Calculated properties

1. gaseous IrBr4⁺, singlet, cation of: iridium tetrabromide: ωB97X-D3(BJ) Hirshfeld partial charge on iridium 0.35 e, Hirshfeld atomic charge of each Br 0.16 e
2. amorphous Al2O3 with 7.2 OH per nm², reaction SiH3Cl → SiH3* + Cl*, 1.11 nm² cell, gas at 10 Pa: transition-state theory on ωB97M-V//r2SCAN+rVV10 (remark: r2SCAN+rVV10 missed its lab check on sticking probabilities; a lower path may exist; includes a surface proton's move; one patch of a glass that a learned potential made; the slab has a lower form; with estimated vibrations) log k (base 10, k in s⁻¹) for the surface reaction from the adsorbed state at 250 °C 0.0
3. periclase (MgO), substitutional niobium impurity at the magnesium site (Nb$_{Mg}$), most stable geometry for each charge state: hybrid DFT (HSE06) (remark: the supercell may bias an open shell's anisotropy; not checked against measurements) shift of the defect formation energy on -1.5% hydrostatic volume change, q = +1, Fermi level pinned at the valence band maximum 106 meV, shift of the defect formation energy on +1.5% hydrostatic volume change, q = +1, Fermi level pinned at the valence band maximum -100 meV, formation energy shift for q = +1 at E$_{F}$ = E$_{V}$ under -2% in-plane biaxial strain on (001), energetically preferred orientation 221 meV, formation energy shift for q = +1 at E$_{F}$ = E$_{V}$ under +2% in-plane biaxial strain on (001), energetically preferred orientation -156 meV, formation enthalpy change of the defect in charge state +1 with uniaxial loading along [110] to -1% strain, preferred orientation, Fermi energy at the valence-band edge 68 meV, formation enthalpy change of the defect in charge state +1 with uniaxial loading along [110] to +1% strain, preferred orientation, Fermi energy at the valence-band edge -5 meV
4. amorphous InGaZnO$_{4}$ (a-InGaZnO$_{4}$), O atom (neighbours Zn at 1.92 Å (which has 4 O), Zn at 2.03 Å (4 O), In at 2.17 Å (6 O), In at 2.23 Å (6 O); 2.58 Å from the defect) at an O vacancy holding one H (charge +1; as H on metal; the missing O was bonded to 1 Ga and 2 Zn; nearest metals Ga at 1.7 Å, Zn at 2.2 Å, Zn at 2.3 Å, Ga at 3.2 Å and Ga at 3.4 Å): DFT (r2SCAN) (remark: not checked against measurements; a learned potential made the glass; without the cell's charged background, about 0.2 eV higher per unit of positive charge; with the core hole its sign may differ) O 1s binding energy shift in the initial-state approximation, relative to the O mean in the pristine film 0.18 eV, initial-state chemical shift of the O 1s XPS binding energy from the same atom's defect-free value 0.70 eV
5. pristine CoSi$_{2}$(111) terminated by a complete Si–Co–Si triple layer, C atom (in C2F3O; bonded to O and C, and to Co of the surface) of reacted CF3COOH (split into OH (on Co and Si) and C2F3O (on Co and Si)), adsorption density 0.91 nm⁻²: r2SCAN on r2SCAN+rVV10 geometries (remark: other products may be lower) ground-state Bader charge of C 0.53 e, atoms-in-molecules (AIM) charge on C with the core vacancy present and its charge counted -0.31 e, Bader electron gain ΔN of the adsorbate in response to core ionization (overestimates the transferred charge) 1.13
6. Pt/Pt(2 ML)/Ru(0001) (single adatom, pseudomorphic film): r2SCAN+rVV10 (remark: this method missed its lab check on metal adatoms; the added element's arrangement is assumed) E$_{ads}$ (vs. isolated atom, negative = bound) -4.625 eV
7. the reaction H2* + F* → HF* + H* on Mo(110) precovered with 7.1 F per nm², 1.12 nm² cell: harmonic transition-state theory on r2SCAN+rVV10//rev-vdW-DF2 (remark: the same calculation in rev-vdW-DF2 missed its lab check on clean surfaces' barriers; the layer rearranges into a higher form than its reference, and a lower one may exist; an adsorbed state may be short-lived) lg(k$_{rev}$/s⁻¹) at 300 °C, site-normalised, unit coverages 9.9
8. β-Si3N4(0001) with 6.0 NH2 and 6.0 NH per nm², etch step (*N)2(*NH)Hf(NH2) + HF(g) + H2O(g) → (*N)2(*NH)HfF + H2O(g) + NH3(g) (HF replacing NH2, with H2O as the proton's relay; Hf in place of the reacting Si atom; the site also has a dative bond to *NH), 1.50 nm² cell: RPBE//r2SCAN+rVV10 (remark: r2SCAN+rVV10 missed its lab check on barriers; a barrierless path may exist; a higher saddle may lie on the way; the saddle covers only a later part of the step; the saddle may be that of another motion) energy barrier measured from the path's initial state 0.18 eV, TS energy relative to isolated reactants -1.42 eV, overall activation barrier including desorption (largest uphill energy difference from any state to a later one) 0.28 eV
9. OSG (SiCOH) with one methyl group per Si atom (modeled as Si$_{22}$C$_{22}$O$_{33}$H$_{66}$), one CO molecule, at one supercell's bottleneck, with a closest C–H contact of 2.55 Å and its centre 1.36 Å from the nearest atom of the empty host: rev-vdW-DF2 on r2SCAN+rVV10 geometries (remark: not checked against measurements; the glass is a bond-switching model; a lower path may be missing; the top is approximate, as no saddle converged) energy barrier for permeation from the gas phase to the highest saddle point on the most favourable path through the glass 0.23 eV, migration barrier from the lowest-energy site to the highest saddle point on the most favorable path through the glass 0.44 eV
10. amorphous SiO$_{2}$ with 4.1 OH per 100 Å² of surface, reaction O-H* + AlEt3 → O-AlEt2* + C2H6 (AlEt3 = triethylaluminium) at a full inhibitor layer of (dimethylamino)trimethylsilane (bound by SiMe3(NMe2) + H* → SiC3H9* + C2H7N; 2.8 per nm²), less one molecule per cell,, 1.45 nm² slab cell, gas phase at 10 Pa: transition-state theory on r2SCAN+rVV10 (remark: not checked against measurements; one patch of a glass that a learned potential made; the slab has a lower form; with estimated vibrations) log10 k in s⁻¹ for the product desorption step at 250 °C 12.8, log10 of the reactive sticking coefficient at 250 °C -2.6
11. germanium-doped monoclinic Hf$_{0.5}$Zr$_{0.5}$O$_{2}$, S.G. P21/c, 6.25% cation-site doping, 1.56% of O sites vacant and uncompensated, zero pressure, one Hf$_{15}$Zr$_{15}$Ge$_{2}$O$_{63}$ SQS: r2SCAN+rVV10 (remark: not checked against measurements) energy relative to the polar o-phase (Pca2_1) -31.7 meV per formula unit
12. gas-phase dissociation BHEt2 → BHEt + C2H5: ωB97M-V//ωB97X-D3(BJ) (remark: not checked against measurements) D_0 4.34 eV
13. layer of Zn adatoms on the (111) surface of Rh, 1.01 nm² of surface per periodic cell: RPBE//rev-vdW-DF2 (remark: not checked against measurements; lies above a mixture of thinner and denser layers in rev-vdW-DF2) average adsorption energy per adsorbate at a coverage of 4.0 nm⁻² (negative if bound) -1.30 eV, average adsorption energy per adsorbate at a coverage of 6.0 nm⁻² (negative if bound) -1.34 eV, average adsorption energy per adsorbate at a coverage of 7.9 nm⁻² (negative if bound) -1.35 eV, average adsorption energy per adsorbate at a coverage of 9.9 nm⁻² (negative if bound) -1.38 eV, average adsorption energy per adsorbate at a coverage of 11.9 nm⁻² (negative if bound) -1.39 eV, average adsorption energy per adsorbate at a coverage of 13.9 nm⁻² (negative if bound) -1.43 eV
14. CaCd$_{2}$ (#74), r²SCAN geometry, a < b < c setting: r2SCAN+SOC + Boltzmann transport with a constant mean free path (remark: the same calculation in r2SCAN missed its lab check; a component's sign depends on the scattering that is assumed) ordinary R$_{H}$ at 295 K (H ∥ a, low-field limit, negative if electron-like) 0.798 ×10⁻¹⁰ m³/C, ordinary Hall coefficient for B ∥ b and ω$_{cτ}$ ≪ 1 at 295 K (R$_{H}$ < 0 for electrons) 0.019 ×10⁻¹⁰ m³/C, normal Hall coefficient at 295 K in a weak magnetic field parallel to c (negative for n-type conduction) -0.302 ×10⁻¹⁰ m³/C, 295 K ordinary Hall coeff. (low field, avg. over directions, − for electrons, + for holes) 0.172 ×10⁻¹⁰ m³/C
15. solid Al(C9H19N)(C3HF6O)3 (C9H19N has SMILES CC1(C)CCCC(C)(C)N1, C3HF6O has SMILES [O-]C(C(F)(F)F)C(F)(F)F), molecular crystal, space group P21/c, 4 formula units per primitive cell, hypothetical packing copied from the In analogue: rev-vdW-DF2 mean Al-O bond length 1.746 Å, mean Al-N bond length 2.004 Å, intermolecular d$_{min}$(F···H) 2.27 Å, intermolecular d$_{min}$(F···F) 2.88 Å, intermolecular d$_{min}$(F···C) 3.27 Å
16. 4H-SiC (#186), substitutional nitrogen impurity at the carbon site (N$_{C}$), Wyckoff site 2b, CN = 4 (Si), d$_{avg}$ = 1.88 Å, elemental reservoirs: hybrid DFT (HSE06) (remark: not checked against measurements) E$_{form}$ (E$_{F}$ at midgap) -1.10 eV, energetically most favorable charge state, Fermi level halfway between VBM and CBM 1 e, defect formation energy ΔH$_{D}$,q (q = +1, E$_{F}$ = E$_{V}$) -2.67 eV
17. cubic Sc2O3 (Ia-3), Zr on Sc's site, in its lowest form at each charge: DD-r2SCAN (remark: not checked against measurements) defect relaxation volume in charge state +1 at E$_{F}$ = E$_{VBM}$ 1.8 Å3, trace of the relaxation volume tensor for q = +1, E$_{F}$ at the CBM 3.1 Å3, (dE_f/dε_∥)_min over orientations, (001) biaxial strain, tension positive, q = +1, E$_{F}$ = E$_{VBM}$ -28 meV/%, upper bound over defect orientations of the formation energy change per unit tensile biaxial strain in the (001) plane, charge +1, Fermi level at VBM -20 meV/%, dE_f/dε for uniaxial stress ∥ [110] (ε > 0 in tension, q = +1, E$_{F}$ = E$_{VBM}$, min. over orientations) -11 meV/%, max ∂E$_{form}$/∂ε for [110] uniaxial stress, tension positive, maximum taken over orientations, charge state q = +1, ε$_{F}$ = VBM -7 meV/%
18. gold adatom on free-standing monolayer hexagonal BN: r2SCAN+rVV10+SOC (remark: the conduction band edge is a weakly bound state; such values missed their lab check) (1+/0) defect level below the bottom of the conduction band 5.40 eV, (0/1-) defect level below the bottom of the conduction band 2.25 eV
19. low-k organosilicate glass (SiCOH) with a 2:3 CH3:Si ratio (Si$_{27}$C$_{18}$O$_{45}$H$_{54}$ supercell), reaction Si-CH3 + NH3 → Si-NH2 + CH4 of one molecule with one Si-CH3 bond, attack at the Si of one SiO3C1 unit, 1.84 Å bond taken as typical, leaving C attached to 3 H and 1 Si at 109°, 111° and 113° to this bond: r2SCAN+rVV10 (remark: the glass is a bond-switching model) ZPE correction to the energy of the reactant complex (relative to the isolated molecule and pristine glass) 0.07 eV, change in zero-point energy from the isolated gas molecule and empty glass to the transition state -0.06 eV, ΔE$_{ZPE}$ for the reaction of the free gas with the empty glass, with the by-product removed to the gas phase -0.01 eV
20. wurtzite GaN doped with 33.3% Y on the cation sites, zero external stress, single Ga$_{32}$Y$_{16}$N$_{48}$ SQS cell, lowest-lying free (unconstrained) switching path found, 48-f.u. cell: r2SCAN+rVV10 volume per cation site (TS) 27.02 Å3, transition-state c/a ratio 1.604, computed band gap (at the transition state) 1.87 eV
21. bare W(110) surface, reaction Mo(C6H6)2 → C12H11Mo* + H* (by C-H scission) at a full inhibitor layer of aniline (bound by aniline → C6H6N* + ½ H2; 2.0 per nm²), cell footprint 1.48 nm²: rev-vdW-DF2//r2SCAN+rVV10 (remark: not checked against measurements; a spectator ligand has slipped on or left its metal; an unconfirmed saddle; other bonds change too) energy barrier with respect to the adsorbed state 1.41 eV
22. monoclinic HfO$_{2}$ (#14), native hafnium interstitial (Hf$_{i}$), charge +3, spin 1/2, about C1 symmetry, nucleus: Hf with 7 O at 2.06 to 2.19 Å, 3.28 Å from the atom with the most spin: PBEsol on HSE06 geometries (remark: hardly checked against measurements for such a metal; the orbital term is left out, and may be large; the isotropic part lacks core polarization) isotropic hyperfine coupling constant of ¹⁷⁷Hf 7.53 MHz, dipolar ¹⁷⁷Hf hyperfine coupling constant T (A∥ = a$_{iso}$ + 2T) 0.21 MHz
23. Pca2₁ ZrO$_{2}$ with 6.25% La on cation sites and compensating vacancies on 1.56% of O sites, dopants filling adjacent cation planes perpendicular to the b axis in turn, polar–spacer layer exchange pathway, uniform ferroelectric switching in a Zr$_{30}$La$_{2}$O$_{63}$ supercell at zero stress: r2SCAN+rVV10 (remark: this method missed its lab check; real films switch at far lower fields) E$_{c}$,int from the path's maximum slope, forward direction 10.4 MV/cm, intrinsic E$_{c}$ from the steepest slope of the path (backward) 7.9 MV/cm
24. WSi2 (I4/mmm), Cu on Si's site: DFT (PBEsol) (remark: not checked against measurements) ΔE$_{f}$ relative to the most stable Cu site (W-rich limit set by E$_{f}$ = 0 for a native defect) 0.00 eV, ΔE$_{f}$ relative to the most stable Cu site (Si-rich limit set by E$_{f}$ = 0 for a native defect) 2.30 eV, E$_{f}$ − E$_{f}$,min for Cu sites at mid-range chemical potentials 0.00 eV
25. Sb_Se defect in a free-standing 2H-MoSe$_{2}$ monolayer: hybrid DFT (HSE06) (remark: such values missed their lab check) (1+/0) defect level above the top of the valence band -0.07 eV, (1+/0) defect level below the bottom of the conduction band 2.05 eV, ε(+1/0) vs. vacuum -5.79 eV, (0/1-) defect level above the top of the valence band 0.72 eV, (0/1-) defect level below the bottom of the conduction band 1.26 eV, ε(0/-1) vs. vacuum -5.01 eV
26. free-standing (110)-oriented anatase TiO$_{2}$ film (I41/amd, 18 cation layers thick), uncovered surfaces: one-shot HSE06 on r2SCAN+rVV10 orbitals and geometries (remark: not checked against measurements; these methods wrongly put other TiO2 phases below rutile) energy relative to bulk rutile (P42/mnm) 124.9 meV per cation, bulk transformation energy from rutile (P42/mnm) to the polymorph from which the slab was cut -90.5 meV per cation
27. [Fe(NO$_{3}$)(H$_{2}$O)$_{5}$]+ in water, octahedral, quintet, ligand bound by 1 O; ligand, in any protonation state: nitrate: B3LYP-D4/C-PCM with no outer waters bond distance d(O–H) for the H with the most positive atomic charge 0.971 Å, ZPVE 360.5 kJ mol⁻¹, CN(Fe) 6
28. loss of one Cl atom from adsorbed AlCl4 to the surface, forming AlCl3* and Cl*, on Al-terminated Al3Ta(110): optB88-vdW//rev-vdW-DF2 (remark: this method puts whole depositions too far uphill) energy change of the surface reaction, each species adsorbed on its own -0.19 eV
29. C on Sb's site in free-standing monolayer antimonene (buckled honeycomb): hybrid DFT (HSE06) (remark: such values missed their lab check) (1+/0) defect level above the top of the valence band -0.18 eV, (1+/0) defect level below the bottom of the conduction band 1.98 eV, ε(+1/0) vs. vacuum -5.42 eV, (0/1-) defect level above the top of the valence band 1.52 eV, (0/1-) defect level below the bottom of the conduction band 0.28 eV, ε(0/-1) vs. vacuum -3.72 eV
30. F-doped amorphous In-Ga-O (one F_O, In:Ga = 1:1), at an O site originally bonded to Ga at 1.82 Å, In at 2.03 Å, Ga at 2.11 Å: HSE06 (relaxed in HSE06) (remark: a learned potential made the glass; not checked against measurements; one site in one model; the ion has left its site, so it's more like an interstitial near a neutral vacancy; includes a lasting rearrangement of the glass) (1+/1-) defect level below the bottom of the conduction band -0.49 eV
31. unimolecular decomposition of the isolated V(SH)$_{4}$ cation to V(SH)$_{3}$ + SH⁺: ωB97M-V//ωB97X-D3(BJ) (remark: not checked against measurements; unsure, as CCSD(T) disagrees) ΔE of dissociation at 0 K 4.34 eV
32. acidic Sc–O hydrolysis (cluster: Sc(OH)F(H$_{2}$O)-OSc(OH)$_{2}$(H$_{2}$O), model for: Sc$_{2}$O$_{3}$, etchant: aq. H$_{3}$O⁺), hydrolytic pathway, 1 M etchant, 3 added explicit waters: B3LYP-D4/C-PCM (remark: this method missed its lab check; the metal has fewer neighbors than in many solids, so may react far more easily than its film; the metal may hold too few waters; ωB97M-V's barriers on metals are below measured ones; forms with a further bridge, which can be much lower, were left out) ΔG at 25 °C from the lower to the upper of the two points defining the ωB97M-V barrier 51.3 kJ mol⁻¹